Computed values

formula; case; theory; remark; C_Q (e²qQ/h) of ¹⁷O [MHz]
amorphous InGaZnO4; "O atom (bonded to 1 In and 2 Ga; 3.89 Å from the defect) at interstitial H (charge +1; as a hydroxyl; nearest metals Zn at 2.3 Å, Ga at 2.4 Å, Zn at 2.8 Å, In at 3.0 Å and Ga at 3.1 Å)"; HSE06 on r2SCAN geometries; "such values missed their lab check; a learned potential made the glass; the structure isn't a minimum in HSE06; includes a lasting rearrangement of the glass"; 6.15